Calculations on AgNi3Au3In3 [#156] with TASK yield a density of states within about 0.2 eV of the Fermi level of 0.422 states/eV per atom. With r2SCAN, we obtain for CdHgS2 [#123] a density of states within about 0.2 eV of the Fermi level of 0.236 states/eV per atom, a mean Fermi velocity of 4.769 10⁵ m/s, a shear modulus (Hill average) of 26.88 GPa, a Young's modulus (Hill average) of 72.51 GPa, an elastic constant C11 of 119.3 GPa and an elastic constant C12 of 57.20 GPa. With PBEsol, we obtain for TaCo2 [Fd-3m] (no spin) a density of states within about 0.2 eV of the Fermi level of 1.546 states/eV per atom and an energy relative to the ferromagnetic start of 3.59 meV per Co atom. Calculations on Ta4RhSn [I422] with HSE12s yield a density of states within about 0.2 eV of the Fermi level of 0.701 states/eV per atom.